Simulation summary

[DFT-PBE] In2GaSb2As (space group Cm) (remark: doubtful): G_Hill = 23.59 GPa, Hill Young's modulus E_H = 59.78 GPa, ν_VRH = 0.267, Vickers hardness (empirical model) = 3.562 GPa, longitudinal sound speed in the polycrystalline material = 3.722 km/s, shear sound speed (polycrystalline) = 2.098 km/s
[PET-OMat-S (machine-learned potential)] B2 ScRu (space group Pm-3m): G_Hill = 44.41 GPa, Hill Young's modulus E_H = 120.2 GPa, stiffness matrix element C11 = 214.1 GPa, stiffness matrix element C12 = 98.25 GPa, stiffness matrix element C44 = 37.14 GPa, ν_VRH = 0.354; vs expt.: Young's modulus = 155 GPa (B2)
[PET-OMAD-S (machine-learned potential)] pyrite-type CdSe2 (space group Pa-3): G_Hill = 19.31 GPa, Hill Young's modulus E_H = 51.75 GPa, stiffness matrix element C11 = 78.51 GPa, stiffness matrix element C12 = 41.59 GPa, stiffness matrix element C44 = 19.90 GPa
[SevenNet-0 (machine-learned potential)] GeSSe (space group P1, #1) (remark: doubtful: it relaxed to a cell whose proportions differ from the given one's by over 8%): G_Hill = 8.84 GPa, Hill Young's modulus E_H = 22.24 GPa, largest normal-mode wavenumber at the simulation cell's Brillouin-zone center = 348.5 cm-1, total energy with respect to the I212121-ordered phase = -0.511 meV atom⁻¹, ν_VRH = 0.258, longitudinal sound speed in the polycrystalline material = 2.703 km/s
[PET-OMat-S (machine-learned potential)] NiRuZrSi2 (space group I-4m2, #119): G_Hill = 79.87 GPa, Hill Young's modulus E_H = 207.9 GPa, stiffness matrix element C11 = 252.5 GPa, stiffness matrix element C12 = 138.6 GPa, stiffness matrix element C13 = 123.7 GPa, stiffness matrix element C33 = 293.6 GPa
[PET-OMat-S (machine-learned potential)] AuPtAl4 (space group Cccm): G_Hill = 22.81 GPa, Hill Young's modulus E_H = 64.22 GPa
[GFN1-xTB (tight binding)] 6H-GeC, initial space group P63mc, form 1: G_Hill = 108.8 GPa, Hill Young's modulus E_H = 266.0 GPa, relative energy E_rel (reference: P3m1 structure) = -0.74 meV atom⁻¹, ν_VRH = 0.222, Vickers hardness (empirical model) = 16.43 GPa
[MACE-MPA-0 (machine-learned potential)] NbTiBa2O6 (space group Fm-3m, #225): G_Hill = 87.37 GPa, Hill Young's modulus E_H = 220.9 GPa, stiffness matrix element C11 = 267.3 GPa, stiffness matrix element C12 = 100.7 GPa, stiffness matrix element C44 = 90.20 GPa, ν_VRH = 0.264
[DFT-PBEsol] cubic perovskite PbCsF3: G_Hill = 17.35 GPa, Hill Young's modulus E_H = 46.16 GPa, stiffness matrix element C11 = 95.39 GPa, stiffness matrix element C12 = 20.28 GPa, stiffness matrix element C44 = 9.74 GPa
[CHGNet 0.3.0 (machine-learned potential)] rutile VO2 (space group P42/mnm) (remark: doubtful: it relaxed to a cell whose proportions differ from the given one's by over 8%): G_Hill = 60.97 GPa, Hill Young's modulus E_H = 166.6 GPa, stiffness matrix element C11 = 259.9 GPa, stiffness matrix element C12 = 205.9 GPa, stiffness matrix element C13 = 167.4 GPa, stiffness matrix element C33 = 271.2 GPa
[MACE-MPA-0 (machine-learned potential)] NiVSi (space group F-43m, #216): G_Hill = 61.04 GPa, Hill Young's modulus E_H = 163.3 GPa, stiffness matrix element C11 = 228.8 GPa, stiffness matrix element C12 = 137.0 GPa, stiffness matrix element C44 = 73.83 GPa, ν_VRH = 0.338
[PET-OMat-S (machine-learned potential)] WTaGe2Si2 (space group Amm2, #38): G_Hill = 130.6 GPa, Hill Young's modulus E_H = 311.9 GPa, ν_VRH = 0.194, longitudinal sound speed in the polycrystalline material = 5.749 km/s, shear sound speed (polycrystalline) = 3.542 km/s, Debye temperature from elastic wave velocities = 471.2 K
[PET-OMAD-S (machine-learned potential)] CaMg2PBi (space group P3m1, #156): G_Hill = 27.99 GPa, Hill Young's modulus E_H = 69.52 GPa, stiffness matrix element C11 = 82.05 GPa, stiffness matrix element C12 = 34.18 GPa, stiffness matrix element C13 = 26.04 GPa, stiffness matrix element C33 = 69.88 GPa
[DFT (LDA)] diamond-cubic Ge (space group Fd-3m): G_Hill = 55.04 GPa, Hill Young's modulus E_H = 131.9 GPa, stiffness matrix element C11 = 127.6 GPa, stiffness matrix element C12 = 45.28 GPa, stiffness matrix element C44 = 66.87 GPa; vs expt.: shear modulus = 52 GPa (300 K), Young's modulus = 129 GPa, C11 = 124 GPa (diamond, 298 K, ultrasound), C12 = 48.2 GPa (single crystal, 298 K, adiabatic), C44 = 67.1 GPa (single crystal, 298 K)
[PBE+D3] ordered Cd0.5Hg0.5S (space group P-4m2, #115): G_Hill = 14.19 GPa, Hill Young's modulus E_H = 39.86 GPa, stiffness matrix element C11 = 98.25 GPa, stiffness matrix element C12 = 48.59 GPa, stiffness matrix element C13 = 64.03 GPa
[PET-OMAD-S+D3(BJ) (machine-learned potential)] AlGa2As2Sb (space group Cm, #8): G_Hill = 35.17 GPa, Hill Young's modulus E_H = 89.24 GPa, ν_VRH = 0.269, Vickers hardness (empirical model) = 5.311 GPa, longitudinal sound speed in the polycrystalline material = 4.675 km/s, shear sound speed (polycrystalline) = 2.629 km/s